[r2SCAN with semicore states] a-In-Ga-O (cation ratio In:Ga = 2:1), Ga atom (bonded to 4 O at 1.80 to 1.92 Å), defect-free, melt-quenched sample 7 (remark: such values missed their lab check; a learned potential made the glass): ⁷¹Ga quadrupolar coupling constant C_Q = -15.3 MHz